Calculated properties

CaY<sub>3</sub>Si<sub>8</sub> in P-4m2, neutral Si vacancy (VSi) (site 1 of 4), 24-atom cell; r2SCAN; average outward displacement of the defect's nearest neighbors: -0.364 Å; maximum host-atom displacement: 0.371 Å